At the DFT (r2SCAN) level, WMoO$_6$ [P4mm] (remark: doubtful: it includes the strain energy of another functional's geometry) shows an energy of mixing from WO3 and MoO3 in the P4/nmm structure of 1.372 meV/atom.